Hf-Ru-Pd compound Hf3Ru2Pd [P4/mmm]; PET-OMAD-S (machine-learned potential); lowest optical phonon at the zone centre (negative if imaginary): 62.87 cm⁻¹
Fe-Pt-Pd-Ni compound Fe5PtPd3Ni [P4mm]; PET-OMat-S (machine-learned potential); lowest optical phonon at the zone centre (negative if imaginary): 50.39 cm⁻¹
Cs3H2F [Immm]; PET-MAD-S 1.6+D3(BJ) (machine-learned potential); lowest optical phonon at the zone centre (negative if imaginary): 42.87 cm⁻¹
Pb3Sn2SSe4 [I4/mmm]; PBEsol; lowest optical phonon at the zone centre (negative if imaginary): 14.29 cm⁻¹
Sc-Pd-Ag compound Sc2Pd2Ag [P4/mbm]; PET-OMAD-S (machine-learned potential); lowest optical phonon at the zone centre (negative if imaginary): 68.15 cm⁻¹
Cu2SnS2Se [Cmc21]; PBEsol; lowest optical phonon at the zone centre (negative if imaginary): 42.55 cm⁻¹
tantalum germanide Ta3Ge2 [P4/mbm]; PET-MAD-S 1.6 (machine-learned potential); lowest optical phonon at the zone centre (negative if imaginary): 63.64 cm⁻¹
Si5CGe4 [Cm]; PET-MAD-S 1.6 (machine-learned potential); lowest optical phonon at the zone centre (negative if imaginary): 91.32 cm⁻¹
Mn-Pt-Ni compound MnPt2Ni9 [P-3m1]; PBEsol; lowest optical phonon at the zone centre (negative if imaginary): 89.22 cm⁻¹
Pt3GeBi5 [P31m]; PET-OMAD-S (machine-learned potential); lowest optical phonon at the zone centre (negative if imaginary): 48.72 cm⁻¹
calcium nickel silicide CaNi4Si2 [P42/mnm]; MACE-MPA-0 (machine-learned potential); lowest optical phonon at the zone centre (negative if imaginary): 112.4 cm⁻¹
ordered Ga0.6Al0.4P0.4Sb0.6 [R3m]; PET-OMat-S (machine-learned potential); lowest optical phonon at the zone centre (negative if imaginary): 34.84 cm⁻¹
Ni-Ag-Cu compound NiAg2Cu4 [R3m]; PBEsol; lowest optical phonon at the zone centre (negative if imaginary): 41.84 cm⁻¹
Ta2Pt4Ni3 [C2/m]; PET-OMat-S (machine-learned potential); lowest optical phonon at the zone centre (negative if imaginary): 70.77 cm⁻¹
Mn2Fe2PdNi3 [P4/mmm]; PET-OMat-S (machine-learned potential); lowest optical phonon at the zone centre (negative if imaginary): 76.29 cm⁻¹
Ca-Pd-Au compound Ca2Pd2Au3 [C2/m]; SevenNet-l3i5 (machine-learned potential); lowest optical phonon at the zone centre (negative if imaginary): 46.15 cm⁻¹